Si(111) with one H on each top Si atom, etch step H2O2(g) → H2O (near the surface, with no covalent bond to it) + O (on its neighbour Si and the site's own Si), with the surface's Si-Si (the named bond) parted (the first reaction of H2O2 near the Si-Si back bond of (*Si)2SiF2; once the site has reacted with 1 HF), cell area 1.15 nm² by RPBE//r2SCAN+rVV10 (remark: not checked against measurements) => ΔE_ads before reaction (negative if bound) 0.05 eV, energy of the product relative to the separated reactants -4.36 eV
α-cristobalite SiO2(101) with 4.9 single silanols per nm², reaction O-SiH(NMe2)2* + H → O-SiH(NMe2)(NMeCH2)* + H2 (hydrogen abstraction by a radical; following O-H* + SiH(NMe2)3 → O-SiH(NMe2)2* + HNMe2; the grafted Si is bonded to one O of the surface), 1.63 nm² cell by ωB97M-V//r2SCAN+rVV10 with a CCSD(T) cluster correction (remark: not checked against measurements) => adsorption energy of the reactant before it reacts (negative values mean binding) 0.07 eV, energy of reaction between isolated reactants and isolated products -0.34 eV, ΔE_rxn from the separated reactants to the adsorbed products, prior to desorption -0.38 eV, desorption energy of the volatile product 0.04 eV
(2×1)-reconstructed Si0.5Ge0.5(100) surface with each dimer atom terminated by one hydrogen atom, etch step (*Ge)(*Si)Si(OH)2 + H2O(g) → (*Si)Si(OH)3 + *GeH (H2O breaking the Si-Ge back bond; once the site has reacted with 1 H2O), at the Si that starts bonded to O at 1.64, O at 1.65, Si at 2.36 and Ge at 2.40 Å, whose 2.40 Å bond breaks, 1.22 nm² cell by RPBE//r2SCAN+rVV10 (remark: not checked against measurements; one random arrangement of the alloy) => ΔE_ads prior to reaction (< 0 when bound) -0.20 eV, energy change on forming the product from the separated reactants -0.06 eV
Ge(110)-H surface, reaction SiH2Cl2(g) + H* → SiHCl2* + H2(g) (exchange with a surface group; the two bonds swap partners) at a surface Ge atom, surface supercell of 1.36 nm² by HSE06-D3(BJ)//r2SCAN+rVV10 (remark: not checked against measurements) => adsorption energy of the reactant before it reacts (negative values mean binding) -0.33 eV, energy of reaction between isolated reactants and isolated products -0.50 eV, ΔE_rxn from the separated reactants to the adsorbed products, prior to desorption -0.56 eV, desorption energy of the volatile product 0.06 eV